Relaxed structures from a DFT study of a Si dangling bond (backed by three Si, a centre of the Pb family) near the interface of SiO2 on Si0.75Ge0.25(110) strained to Si

They can include metastable forms and reference structures, such as a clean host or a free molecule. Learned potentials proposed many of the starting structures, and made any amorphous part.

A reaction's end (Ge24H8O73Si128), relaxed in r2SCAN:
233
Lattice="10.8886 0 0 0 11.5491 0 -0.1192 0.8476 31.2664" pbc="T T T"
Si 1.532 0.325 0.647
Si 7.931 2.132 0.642
Si 1.476 4.053 0.583
Si 7.955 6.042 0.638
Si 1.432 7.9 0.603
Si 2.796 6.001 0.686
Si 2.729 9.863 0.701
Si 2.923 2.203 0.811
Si 6.676 4.102 0.849
Si 6.682 7.997 0.818
Si 8.041 9.926 0.752
Si 6.609 0.201 0.872
Si -0.006 0.278 2.497
Si 9.479 2.172 2.469
Si -0.009 4.091 2.476
Si 9.485 6.008 2.467
Ge 0.009 7.934 2.547
Si 9.518 9.898 2.577
Si 4.007 6.051 2.703
Si 3.986 9.887 2.694
Si 5.335 0.238 2.802
Si 4.053 2.18 2.82
Ge 5.391 4.126 2.818
Ge 5.401 7.984 2.798
Si 1.226 0.249 4.538
Si 8.144 2.177 4.472
Si 1.274 4.146 4.497
Si 8.198 6.032 4.5
Si 6.778 0.269 4.626
Si 2.658 6.035 4.602
Si 1.286 7.93 4.598
Ge 2.637 9.884 4.633
Ge 8.183 9.887 4.583
Ge 2.596 2.183 4.654
Si 6.849 4.123 4.662
Si 6.82 7.932 4.678
Si 10.843 0.232 6.508
Ge 9.458 2.158 6.481
Ge 10.861 4.139 6.502
Si 4.071 6.031 6.505
Si 9.492 6.077 6.47
Si 10.857 7.968 6.545
Si 5.448 0.242 6.565
Ge 4.066 2.193 6.595
Si 5.46 4.132 6.557
Si 5.426 7.959 6.574
Si 4.071 9.884 6.563
Si 9.504 9.877 6.569
Ge 8.116 6.052 8.425
Ge 1.337 0.257 8.471
Si 6.784 0.254 8.492
Si 2.696 2.209 8.537
Si 8.118 2.179 8.47
Si 1.329 4.096 8.484
Si 6.766 4.091 8.494
Ge 2.711 6.04 8.475
Si 1.331 7.986 8.474
Si 6.742 7.995 8.527
Si 2.73 9.864 8.502
Si 8.139 9.887 8.491
Si 9.483 2.18 10.395
Si -0.017 4.079 10.413
Si 4.072 6.077 10.432
Ge 9.537 6.054 10.399
Si 0.012 8.011 10.43
Si 9.508 9.892 10.409
Si -0.04 11.812 10.44
Ge 5.402 11.807 10.449
Si 4.007 2.193 10.47
Ge 5.412 4.117 10.463
Si 5.424 7.98 10.483
Si 4.03 9.856 10.471
Si 8.131 2.187 12.326
Si 2.676 2.183 12.401
Si 1.316 4.097 12.355
Si 6.779 4.089 12.418
Ge 8.132 6.049 12.386
Ge 2.675 6.06 12.356
Si 1.305 8.015 12.407
Si 6.741 7.988 12.439
Si 2.704 9.896 12.421
Ge 8.16 9.894 12.385
Si 1.34 11.801 12.363
Si 6.773 11.829 12.404
Si 4.055 2.17 14.31
Ge 9.518 2.216 14.259
Si 5.425 4.071 14.34
Si 0.007 4.151 14.302
Ge 4.1 6.065 14.335
Si 9.528 6.062 14.308
Si 5.418 11.824 14.326
Si -0.028 7.979 14.356
Si 5.426 8.033 14.402
Si 4.03 9.919 14.393
Si 9.485 9.864 14.374
Ge 0.015 11.78 14.356
Si 1.457 4.101 16.16
Ge 8.079 6.058 16.198
Si 2.778 2.169 16.27
Ge 8.2 2.195 16.279
Si 6.739 4.094 16.28
Si 2.731 6.036 16.269
Si 8.082 9.911 16.262
Si 6.755 11.828 16.257
Si 1.351 11.85 16.348
Ge 1.31 7.974 16.364
Si 6.693 8.022 16.399
Si 2.712 9.925 16.383
Si 0.189 4.2 18.076
Si 9.521 5.95 18.051
Si 4.114 2.185 18.224
Si 9.665 2.332 18.189
Si 4.034 5.998 18.212
Si 9.416 9.973 18.17
Si 5.453 11.802 18.215
Si 5.443 4.116 18.255
Si 10.673 7.981 18.254
Si -0.033 11.819 18.28
Si 5.291 7.952 18.381
Si 4.003 9.979 18.389
O 8.588 5.525 19.348
H 3.189 2.166 19.397
O 8.624 2.768 19.395
O 1.042 4.347 19.497
O 6.443 11.745 19.533
O 6.385 4.119 19.619
O 3.09 6.012 19.562
O 8.519 10.091 19.555
O 0.855 11.596 19.652
O 6.089 7.685 19.821
O 3.128 10.282 19.768
Si 7.968 4.149 19.943
Si 1.906 5.354 20.435
Si 0.276 7.938 20.54
Si 7.435 10.87 20.458
Si 1.779 10.659 20.601
O 1 6.557 21.022
O 1.08 9.264 21.02
H 9.837 7.978 21.183
Si 6.101 8.218 21.344
O 6.652 9.74 21.314
O 8.312 4.17 21.495
O 8.122 11.908 21.488
O 2.514 4.531 21.672
O 4.617 8.267 22.012
O 1.99 11.469 21.975
O 6.972 7.247 22.328
O 3.137 2.121 22.572
O 4.98 4.02 22.557
Si 3.388 3.712 22.727
Si 7.736 0.872 22.973
O 6.652 2.062 22.956
Si 8.763 4.646 22.951
O 9.197 6.213 23.034
Si 2.128 1.004 23.165
O 10.009 3.763 23.454
Si 8.095 7.309 23.515
O 0.751 1.72 23.634
Si 6.122 3.452 23.574
Si 4.428 8.381 23.619
O 9.07 1.313 23.744
O 8.402 8.905 23.693
O 7.401 4.414 23.819
O 7.031 11.215 23.751
O 3.178 9.309 24.008
Si 10.248 2.324 24.166
O 4.105 6.9 24.214
O 2.97 4.071 24.26
O 5.795 8.993 24.26
Si 7.211 9.774 24.412
O 2.745 11.827 24.481
O 5.386 3.294 25.017
H 0.415 9.308 24.968
O 0.843 10.165 25.002
Si 2.451 10.33 25.036
O 7.815 6.874 25.071
Si 3.944 3.823 25.541
O 10.152 2.554 25.774
Si 3.617 6.716 25.753
O 2.013 6.967 25.893
O 7.546 10.027 25.972
O 10.281 7.155 26.146
O 9.055 4.883 26.331
O 4.038 5.253 26.299
Si 8.798 6.479 26.303
H 6.237 12.206 26.347
O 3.338 2.706 26.515
O 3.039 10.11 26.54
O 4.405 7.851 26.576
Si 9.483 3.446 26.947
Si 0.799 7.079 26.957
Si 6.69 10.971 26.991
Si 4.12 9.231 27.367
O 5.446 10.107 27.527
O 8.167 2.771 27.621
O 8.111 7.029 27.659
O 1.428 1.375 27.764
O 0.975 8.413 27.837
Si 2.7 2.343 27.937
O 0.872 5.862 27.992
O 10.513 3.631 28.184
O 7.574 11.322 28.289
O 9.687 9.628 28.633
O 9.955 12.21 28.586
O 2.217 3.706 28.678
Si 0.813 4.5 28.836
O 3.749 1.519 28.856
O 7.398 4.903 28.9
O 3.76 8.735 28.873
Si 7.483 3.309 28.989
Si 7.402 6.494 29.006
Si 0.341 9.294 29.016
Si 8.953 11.027 29.036
Si 0.627 12.214 28.967
O 5.959 2.805 29.092
O 5.872 7.031 29.129
O 1.159 10.69 29.119
H 7.055 9.263 29.334
H 7.707 8.944 29.471
Si 4.808 2.069 29.94
Si 4.689 7.855 29.879
O 8.329 2.884 30.32
O 8.318 6.896 30.301
O 0.78 1.41 30.396
O 0.545 4.813 30.4
O 0.424 8.594 30.475
O 8.803 11.022 30.645
O 3.71 6.825 30.653
O 5.488 0.892 30.812
H 3.555 10.741 30.828
O 4.008 3.067 30.934
O 5.373 8.876 30.932
H 5.595 4.999 30.99

A reaction's end (Ge24H8O73Si128), relaxed in r2SCAN:
233
Lattice="10.8886 0 0 0 11.5491 0 -0.1192 0.8476 31.2664" pbc="T T T"
Si 1.502 0.367 0.628
Si 1.466 4.141 0.576
Si 7.982 6.134 0.637
Si 7.964 2.21 0.668
Si 2.855 6.059 0.682
Si 1.476 7.934 0.653
Si 2.728 9.922 0.725
Si 2.876 2.278 0.802
Si 6.712 4.184 0.846
Si 6.694 8.066 0.847
Si 8.033 9.987 0.797
Si 6.634 0.308 0.931
Si 0.01 0.337 2.514
Si 9.512 2.243 2.484
Si 0.007 4.171 2.489
Si 9.491 6.072 2.481
Ge 0.012 7.995 2.565
Si 9.524 9.966 2.605
Si 4.026 6.071 2.714
Si 3.988 9.939 2.713
Si 5.345 0.282 2.843
Si 4.047 2.217 2.803
Ge 5.413 4.155 2.812
Ge 5.385 8.023 2.802
Si 8.161 2.224 4.482
Si 1.285 4.195 4.509
Si 8.194 6.079 4.505
Si 1.238 0.299 4.553
Si 2.666 6.08 4.607
Si 1.294 7.977 4.61
Ge 8.184 9.933 4.603
Si 6.788 0.32 4.659
Ge 2.61 2.232 4.657
Si 6.856 4.16 4.668
Si 6.817 7.979 4.678
Ge 2.642 9.931 4.651
Si 10.848 0.27 6.517
Ge 9.466 2.196 6.493
Ge -0.024 4.178 6.509
Si 4.077 6.07 6.51
Si 9.492 6.114 6.475
Si 5.453 0.282 6.589
Ge 4.072 2.233 6.603
Si 5.465 4.17 6.562
Si 5.43 7.998 6.579
Si 10.861 8.004 6.554
Si 4.077 9.923 6.577
Si 9.51 9.913 6.583
Ge 8.119 6.082 8.432
Ge 1.34 0.287 8.479
Si 6.787 0.285 8.511
Si 2.696 2.241 8.542
Si 8.121 2.21 8.477
Si 1.331 4.128 8.491
Si 6.769 4.122 8.499
Ge 2.714 6.07 8.479
Si 1.333 8.014 8.483
Si 6.745 8.025 8.531
Si 2.732 9.893 8.512
Si 8.142 9.917 8.502
Si -0.04 0.285 10.444
Si 9.484 2.202 10.401
Si -0.017 4.101 10.418
Si 4.072 6.099 10.435
Ge 9.538 6.076 10.408
Si 0.012 8.032 10.437
Si 9.509 9.913 10.418
Si 4.007 2.216 10.475
Ge 5.412 4.139 10.465
Si 5.425 8.001 10.484
Si 4.03 9.876 10.479
Ge 5.4 11.829 10.461
Si 8.128 2.2 12.328
Si 2.673 2.196 12.404
Si 1.313 4.111 12.36
Si 6.777 4.103 12.419
Ge 2.671 6.073 12.357
Ge 8.13 6.062 12.394
Si 1.302 8.028 12.413
Si 6.74 8.001 12.439
Si 2.701 9.909 12.427
Ge 8.158 9.908 12.39
Si 1.339 11.815 12.366
Si 6.771 11.843 12.414
Si 4.051 2.175 14.313
Ge 9.514 2.22 14.258
Si 5.42 4.076 14.337
Si 0.002 4.155 14.304
Ge 4.095 6.069 14.335
Si 9.524 6.067 14.319
Si 5.414 11.829 14.334
Si -0.034 7.984 14.36
Si 5.42 8.037 14.396
Si 4.026 9.923 14.397
Si 9.481 9.87 14.377
Ge 0.011 11.786 14.354
Si 1.45 4.096 16.161
Ge 8.071 6.052 16.21
Si 2.773 2.166 16.271
Ge 8.194 2.192 16.276
Si 6.732 4.09 16.274
Si 2.72 6.032 16.265
Si 8.074 9.908 16.262
Si 1.348 11.847 16.343
Si 6.749 11.826 16.266
Ge 1.303 7.971 16.367
Si 6.687 8.019 16.387
Si 2.707 9.922 16.386
Si 0.183 4.185 18.078
Si 9.51 5.93 18.067
Si 4.107 2.175 18.226
Si 9.659 2.317 18.184
Si 5.432 4.106 18.243
Si 4.023 5.988 18.204
Si 9.411 9.958 18.167
Si 5.449 11.792 18.227
Si 10.661 7.963 18.253
Si -0.039 11.803 18.269
Si 5.283 7.939 18.36
Si 3.997 9.969 18.392
H 3.181 2.165 19.399
O 8.611 2.74 19.387
O 8.6 5.493 19.379
O 1.042 4.326 19.496
O 6.436 11.725 19.547
O 6.375 4.108 19.604
O 3.086 5.996 19.559
O 8.523 10.085 19.555
O 0.848 11.573 19.638
O 6.109 7.655 19.78
O 3.119 10.261 19.771
Si 7.954 4.116 19.946
Si 1.905 5.334 20.433
Si 0.266 7.91 20.535
Si 7.43 10.843 20.465
Si 1.763 10.633 20.593
O 0.996 6.534 21.019
O 1.066 9.238 21.011
H 9.828 7.944 21.18
Si 6.12 8.163 21.31
O 6.652 9.693 21.298
O 8.255 4.097 21.507
O 8.109 11.869 21.513
O 2.516 4.513 21.67
O 4.642 8.185 21.987
O 1.952 11.44 21.969
O 7.003 7.174 22.264
O 3.086 2.087 22.562
O 4.962 3.955 22.574
Si 3.364 3.671 22.727
Si 7.712 0.804 23.005
O 6.626 1.99 22.997
Si 8.729 4.566 22.957
O 9.2 6.122 23.014
Si 2.091 0.965 23.166
O 9.969 3.676 23.453
Si 8.116 7.247 23.459
Si 6.093 3.385 23.601
Si 4.465 8.301 23.595
O 8.445 8.84 23.597
O 0.717 1.661 23.674
O 9.037 1.232 23.801
O 7.375 4.348 23.844
O 7.004 11.126 23.75
O 3.245 9.271 23.971
Si 10.211 2.259 24.2
O 4.091 6.828 24.184
O 5.858 8.861 24.229
O 2.936 4.019 24.261
Si 7.26 9.675 24.367
O 2.726 11.772 24.464
H 0.397 9.214 24.818
O 0.825 10.072 24.819
O 5.341 3.22 25.037
O 7.828 6.851 25.027
Si 2.425 10.257 24.962
Si 3.898 3.757 25.548
Si 3.587 6.644 25.719
O 10.108 2.532 25.804
O 1.985 6.902 25.853
O 7.694 9.907 25.907
O 10.28 7.191 26.1
O 9.073 4.899 26.332
O 4.005 5.192 26.292
Si 8.808 6.495 26.271
H 6.679 12.207 26.433
O 3.261 2.661 26.529
O 2.905 10.002 26.495
O 4.364 7.772 26.552
Si 0.786 7.066 26.924
Si 6.819 10.837 26.924
Si 9.446 3.453 26.961
O 5.39 10.132 27.034
Si 4.108 9.21 27.234
O 8.109 2.816 27.637
O 8.136 7.067 27.624
O 1.367 1.36 27.819
O 1.028 8.366 27.843
O 0.775 5.84 27.949
Si 2.629 2.35 27.968
O 10.451 3.608 28.226
O 7.503 10.85 28.389
O 9.867 12.052 28.559
O 2.147 3.728 28.672
O 9.711 9.449 28.727
Si 0.745 4.513 28.842
O 3.879 8.841 28.798
O 3.708 1.618 28.926
Si 7.468 3.383 29.016
O 7.481 4.983 28.966
Si 7.459 6.582 29.002
Si 0.393 9.218 29.045
Si 0.537 12.161 28.979
O 5.92 2.944 29.105
O 5.931 7.122 29.091
O 1.132 10.659 29.132
Si 8.938 10.825 29.084
H 4.724 11.157 29.088
H 5.311 10.941 29.469
Si 4.765 7.965 29.839
Si 4.771 2.234 29.977
O 8.304 2.9 30.332
O 8.333 7.059 30.296
O 0.65 1.366 30.411
O 0.513 4.874 30.403
O 0.533 8.533 30.502
O 3.764 6.974 30.644
O 8.81 10.939 30.685
O 5.453 1.125 30.926
O 3.946 3.259 30.918
O 5.496 8.981 30.863
H 3.562 10.774 30.863
H 5.628 5.071 30.989

A reaction's end (Ge24H8O73Si128), relaxed in r2SCAN:
233
Lattice="10.8886 0 0 0 11.5491 0 -0.1192 0.8476 31.2664" pbc="T T T"
Si 1.5 0.366 0.63
Si 1.464 4.139 0.577
Si 7.979 6.133 0.638
Si 7.961 2.209 0.67
Si 2.853 6.058 0.684
Si 1.474 7.933 0.654
Si 2.726 9.921 0.726
Si 2.873 2.276 0.804
Si 6.709 4.183 0.847
Si 6.692 8.065 0.849
Si 8.031 9.986 0.799
Si 6.632 0.307 0.933
Si 0.007 0.336 2.515
Si 9.51 2.242 2.485
Si 0.005 4.17 2.49
Si 9.488 6.072 2.483
Ge 0.01 7.994 2.566
Si 9.522 9.964 2.607
Si 4.024 6.07 2.716
Si 3.986 9.938 2.715
Si 5.343 0.281 2.844
Si 4.045 2.216 2.804
Ge 5.41 4.154 2.814
Ge 5.383 8.022 2.803
Si 8.158 2.223 4.484
Si 1.282 4.194 4.51
Si 8.191 6.078 4.507
Si 1.235 0.298 4.554
Si 2.664 6.079 4.609
Si 1.292 7.976 4.611
Ge 8.182 9.932 4.605
Si 6.786 0.319 4.661
Ge 2.607 2.231 4.658
Si 6.854 4.159 4.669
Si 6.815 7.978 4.679
Ge 2.64 9.931 4.653
Si 10.845 0.269 6.519
Ge 9.463 2.195 6.495
Ge 10.862 4.177 6.51
Si 4.075 6.069 6.512
Si 9.49 6.113 6.477
Si 5.451 0.282 6.59
Ge 4.069 2.233 6.604
Si 5.463 4.169 6.563
Si 5.428 7.997 6.58
Si 10.858 8.003 6.555
Si 4.075 9.923 6.579
Si 9.507 9.912 6.584
Ge 8.117 6.081 8.434
Ge 1.338 0.286 8.481
Si 6.785 0.284 8.512
Si 2.694 2.24 8.543
Si 8.118 2.209 8.479
Si 1.328 4.127 8.493
Si 6.767 4.122 8.501
Ge 2.712 6.069 8.481
Si 1.331 8.014 8.484
Si 6.743 8.025 8.533
Si 2.73 9.893 8.514
Si 8.14 9.916 8.503
Si 10.847 0.284 10.446
Si 9.482 2.201 10.403
Si -0.019 4.1 10.42
Si 4.07 6.098 10.437
Ge 9.535 6.075 10.409
Si 0.01 8.031 10.439
Si 9.507 9.913 10.419
Si 4.005 2.215 10.477
Ge 5.41 4.138 10.467
Si 5.423 8 10.485
Si 4.028 9.876 10.481
Ge 5.398 11.828 10.463
Si 8.126 2.2 12.33
Si 2.671 2.196 12.405
Si 1.311 4.11 12.361
Si 6.775 4.102 12.421
Ge 2.669 6.072 12.359
Ge 8.128 6.061 12.396
Si 1.3 8.027 12.415
Si 6.738 8 12.441
Si 2.699 9.908 12.428
Ge 8.155 9.907 12.391
Si 1.337 11.814 12.367
Si 6.769 11.842 12.415
Si 4.049 2.174 14.314
Ge 9.512 2.22 14.26
Si 5.417 4.075 14.338
Si 0 4.154 14.306
Ge 4.093 6.069 14.337
Si 9.521 6.066 14.321
Si 5.411 11.828 14.335
Si -0.036 7.983 14.362
Si 5.418 8.036 14.398
Si 4.024 9.923 14.399
Si 9.479 9.869 14.378
Ge 0.009 11.785 14.356
Si 1.448 4.095 16.162
Ge 8.069 6.051 16.212
Si 2.771 2.165 16.273
Ge 8.192 2.191 16.277
Si 6.73 4.089 16.276
Si 2.718 6.031 16.267
Si 8.072 9.907 16.263
Si 1.346 11.846 16.345
Si 6.747 11.825 16.268
Ge 1.301 7.97 16.369
Si 6.685 8.018 16.389
Si 2.704 9.921 16.388
Si 0.181 4.184 18.08
Si 9.508 5.929 18.069
Si 4.105 2.174 18.228
Si 9.657 2.316 18.186
Si 5.429 4.105 18.245
Si 4.02 5.987 18.206
Si 9.409 9.957 18.168
Si 5.447 11.79 18.228
Si 10.659 7.962 18.254
Si -0.042 11.803 18.27
Si 5.281 7.938 18.361
Si 3.995 9.967 18.393
H 3.179 2.164 19.401
O 8.609 2.739 19.389
O 8.598 5.492 19.38
O 1.04 4.325 19.498
O 6.434 11.724 19.548
O 6.373 4.106 19.606
O 3.083 5.996 19.561
O 8.521 10.083 19.556
O 0.846 11.572 19.64
O 6.106 7.653 19.781
O 3.117 10.259 19.773
Si 7.951 4.115 19.947
Si 1.903 5.333 20.435
Si 0.262 7.909 20.536
Si 7.428 10.841 20.466
Si 1.76 10.632 20.595
O 0.993 6.533 21.021
O 1.062 9.237 21.012
H 9.824 7.943 21.179
Si 6.119 8.161 21.311
O 6.65 9.691 21.299
O 8.252 4.096 21.508
O 8.107 11.867 21.514
O 2.514 4.512 21.672
O 4.64 8.183 21.989
O 1.95 11.438 21.971
O 7.002 7.172 22.265
O 3.083 2.086 22.562
O 4.96 3.953 22.576
Si 3.362 3.67 22.729
Si 7.71 0.802 23.006
O 6.624 1.988 22.999
Si 8.726 4.563 22.958
O 9.199 6.12 23.016
Si 2.09 0.963 23.168
O 9.967 3.674 23.454
Si 8.114 7.244 23.46
Si 6.091 3.382 23.603
Si 4.464 8.299 23.597
O 8.444 8.838 23.598
O 0.716 1.659 23.677
O 9.036 1.229 23.802
O 7.373 4.346 23.846
O 7.002 11.123 23.75
O 3.245 9.27 23.975
Si 10.209 2.256 24.202
O 4.089 6.826 24.186
O 5.858 8.857 24.232
O 2.934 4.017 24.262
Si 7.259 9.672 24.368
O 2.727 11.771 24.465
H 0.395 9.216 24.828
O 0.825 10.073 24.818
O 5.339 3.217 25.038
O 7.825 6.849 25.028
Si 2.425 10.257 24.964
Si 3.896 3.754 25.55
Si 3.584 6.641 25.721
O 10.104 2.53 25.805
O 1.982 6.899 25.853
O 7.695 9.906 25.908
O 10.277 7.189 26.102
O 9.07 4.897 26.334
O 4.003 5.19 26.294
Si 8.805 6.494 26.273
H 6.675 12.205 26.436
O 3.26 2.658 26.53
O 2.903 10.003 26.497
O 4.359 7.769 26.554
Si 0.783 7.064 26.925
Si 6.818 10.834 26.925
Si 9.443 3.451 26.963
O 5.39 10.126 27.032
Si 4.105 9.208 27.235
O 8.106 2.815 27.638
O 8.132 7.066 27.625
O 1.365 1.358 27.82
O 1.026 8.364 27.843
Si 2.626 2.347 27.969
O 0.771 5.839 27.952
O 10.449 3.605 28.227
O 7.501 10.845 28.39
O 9.864 12.05 28.56
O 2.145 3.726 28.671
O 9.709 9.446 28.728
Si 0.743 4.51 28.843
O 3.877 8.842 28.8
O 3.705 1.615 28.928
Si 7.465 3.382 29.017
O 7.478 4.982 28.967
Si 7.456 6.581 29.004
Si 0.392 9.216 29.046
Si 0.535 12.159 28.98
O 5.917 2.943 29.106
O 5.929 7.121 29.093
O 1.131 10.656 29.132
Si 8.935 10.822 29.085
H 4.711 11.151 29.103
H 5.323 10.944 29.449
Si 4.763 7.965 29.841
Si 4.768 2.232 29.979
O 8.301 2.899 30.334
O 8.331 7.057 30.298
O 0.648 1.364 30.412
O 0.511 4.871 30.404
O 0.532 8.531 30.502
O 3.761 6.974 30.646
O 8.807 10.936 30.686
O 5.451 1.124 30.927
O 3.942 3.257 30.919
O 5.493 8.981 30.865
H 3.562 10.775 30.865
H 5.625 5.069 30.99

A reaction's end (Ge24H8O73Si128), relaxed in r2SCAN:
233
Lattice="10.8886 0 0 0 11.5491 0 -0.1192 0.8476 31.2664" pbc="T T T"
Si 1.491 0.364 0.629
Si 1.455 4.14 0.576
Si 7.971 6.132 0.637
Si 7.953 2.208 0.67
Si 2.844 6.057 0.684
Si 1.465 7.931 0.654
Si 2.717 9.919 0.725
Si 2.864 2.276 0.803
Si 6.7 4.182 0.847
Si 6.683 8.065 0.847
Si 8.022 9.985 0.798
Si 6.623 0.306 0.933
Si -0.001 0.335 2.515
Si 9.502 2.241 2.485
Si -0.004 4.169 2.489
Si 9.48 6.071 2.482
Ge 0.002 7.993 2.566
Si 9.514 9.964 2.606
Si 4.016 6.068 2.716
Si 3.978 9.936 2.714
Si 5.334 0.279 2.845
Si 4.037 2.215 2.804
Ge 5.403 4.153 2.814
Ge 5.375 8.02 2.802
Si 8.151 2.222 4.484
Si 1.274 4.193 4.51
Si 8.184 6.077 4.507
Si 1.228 0.297 4.553
Si 2.656 6.078 4.609
Si 1.284 7.975 4.611
Ge 8.175 9.931 4.604
Si 6.778 0.318 4.66
Ge 2.6 2.23 4.658
Si 6.846 4.157 4.669
Si 6.808 7.977 4.678
Ge 2.632 9.93 4.652
Si 10.838 0.268 6.518
Ge 9.456 2.194 6.494
Ge 10.855 4.176 6.51
Si 4.068 6.068 6.511
Si 9.483 6.112 6.476
Si 5.443 0.28 6.59
Ge 4.062 2.231 6.604
Si 5.455 4.168 6.563
Si 5.421 7.996 6.579
Si 10.851 8.002 6.555
Si 4.068 9.921 6.578
Si 9.5 9.911 6.583
Ge 8.11 6.08 8.433
Ge 1.331 0.284 8.48
Si 6.778 0.283 8.512
Si 2.687 2.238 8.543
Si 8.111 2.208 8.478
Si 1.321 4.126 8.492
Si 6.76 4.12 8.501
Ge 2.704 6.068 8.48
Si 1.324 8.012 8.484
Si 6.736 8.023 8.532
Si 2.722 9.891 8.513
Si 8.133 9.915 8.502
Si 10.839 0.283 10.445
Si 9.475 2.2 10.402
Si -0.027 4.099 10.419
Si 4.062 6.097 10.437
Ge 9.528 6.074 10.409
Si 0.003 8.03 10.438
Si 9.5 9.911 10.419
Si 3.997 2.214 10.476
Ge 5.402 4.136 10.466
Si 5.415 7.999 10.485
Si 4.021 9.874 10.48
Ge 5.39 11.827 10.462
Si 8.118 2.198 12.329
Si 2.663 2.194 12.405
Si 1.304 4.109 12.361
Si 6.768 4.101 12.42
Ge 2.662 6.071 12.358
Ge 8.12 6.059 12.395
Si 1.292 8.026 12.414
Si 6.73 7.999 12.44
Si 2.691 9.906 12.427
Ge 8.148 9.905 12.39
Si 1.329 11.812 12.366
Si 6.761 11.84 12.415
Si 4.041 2.172 14.314
Ge 9.504 2.218 14.26
Si 5.409 4.073 14.337
Si -0.008 4.153 14.305
Ge 4.085 6.067 14.336
Si 9.513 6.064 14.321
Si 5.403 11.826 14.335
Si -0.044 7.982 14.362
Si 5.41 8.034 14.397
Si 4.016 9.921 14.398
Si 9.471 9.867 14.378
Ge 0.001 11.783 14.355
Si 1.439 4.094 16.162
Ge 8.06 6.049 16.211
Si 2.762 2.163 16.272
Ge 8.184 2.189 16.276
Si 6.721 4.087 16.275
Si 2.71 6.03 16.267
Si 8.063 9.905 16.262
Si 1.337 11.845 16.344
Si 6.738 11.823 16.267
Ge 1.292 7.968 16.369
Si 6.676 8.016 16.388
Si 2.696 9.919 16.387
Si 0.172 4.183 18.079
Si 9.499 5.927 18.068
Si 4.096 2.172 18.227
Si 9.648 2.314 18.185
Si 5.42 4.104 18.243
Si 4.012 5.985 18.205
Si 9.399 9.956 18.168
Si 5.438 11.789 18.228
Si 10.65 7.96 18.254
Si -0.051 11.801 18.269
Si 5.272 7.937 18.36
Si 3.986 9.966 18.393
H 3.17 2.162 19.4
O 8.6 2.737 19.389
O 8.589 5.49 19.38
O 1.03 4.323 19.497
O 6.425 11.722 19.548
O 6.364 4.105 19.604
O 3.075 5.993 19.56
O 8.511 10.082 19.556
O 0.837 11.57 19.639
O 6.097 7.652 19.78
O 3.108 10.258 19.772
Si 7.942 4.113 19.946
Si 1.894 5.331 20.434
Si 0.255 7.907 20.536
Si 7.418 10.84 20.466
Si 1.751 10.63 20.594
O 0.985 6.532 21.02
O 1.054 9.235 21.012
H 9.817 7.941 21.181
Si 6.109 8.16 21.31
O 6.64 9.69 21.299
O 8.243 4.094 21.508
O 8.097 11.866 21.514
O 2.505 4.509 21.671
O 4.63 8.182 21.987
O 1.94 11.437 21.97
O 6.992 7.171 22.265
O 3.074 2.084 22.563
O 4.95 3.952 22.575
Si 3.352 3.667 22.729
Si 7.701 0.801 23.006
O 6.614 1.988 22.998
Si 8.716 4.563 22.958
O 9.188 6.119 23.015
Si 2.079 0.962 23.167
O 9.957 3.673 23.454
Si 8.104 7.244 23.46
Si 6.081 3.382 23.602
Si 4.454 8.298 23.595
O 8.433 8.837 23.598
O 0.705 1.658 23.675
O 9.025 1.228 23.803
O 7.363 4.345 23.845
O 6.992 11.123 23.751
O 3.234 9.268 23.972
Si 10.199 2.255 24.201
O 4.079 6.825 24.185
O 5.847 8.857 24.23
O 2.924 4.016 24.262
Si 7.248 9.672 24.368
O 2.713 11.769 24.465
H 0.387 9.208 24.809
O 0.813 10.066 24.819
O 5.329 3.217 25.038
O 7.816 6.848 25.028
Si 2.413 10.254 24.963
Si 3.886 3.754 25.549
Si 3.575 6.641 25.72
O 10.096 2.529 25.805
O 1.974 6.901 25.852
O 7.682 9.904 25.908
O 10.268 7.188 26.1
O 9.061 4.896 26.334
O 3.992 5.189 26.293
Si 8.796 6.492 26.272
H 6.667 12.205 26.436
O 3.25 2.658 26.53
O 2.892 9.998 26.495
O 4.352 7.769 26.553
Si 0.774 7.063 26.924
Si 6.808 10.833 26.925
Si 9.434 3.45 26.962
O 5.378 10.129 27.032
Si 4.096 9.207 27.234
O 8.098 2.814 27.638
O 8.124 7.064 27.625
O 1.356 1.357 27.82
O 1.016 8.362 27.844
O 0.765 5.836 27.948
Si 2.617 2.346 27.969
O 10.44 3.605 28.227
O 7.492 10.845 28.39
O 9.855 12.049 28.56
O 2.136 3.724 28.673
O 9.699 9.445 28.728
Si 0.734 4.51 28.842
O 3.868 8.839 28.799
O 3.696 1.615 28.928
Si 7.457 3.381 29.018
O 7.469 4.981 28.967
Si 7.448 6.58 29.003
Si 0.382 9.214 29.046
Si 0.525 12.158 28.98
O 5.909 2.94 29.107
O 5.921 7.12 29.093
O 1.121 10.655 29.132
Si 8.926 10.822 29.085
H 4.728 11.159 29.07
H 5.292 10.938 29.481
Si 4.754 7.964 29.84
Si 4.759 2.231 29.979
O 8.294 2.899 30.334
O 8.323 7.056 30.297
O 0.639 1.363 30.412
O 0.502 4.873 30.403
O 0.522 8.53 30.502
O 3.753 6.973 30.646
O 8.799 10.935 30.686
O 5.439 1.122 30.929
O 3.933 3.257 30.919
O 5.484 8.982 30.863
H 3.551 10.77 30.863
H 5.616 5.068 30.991
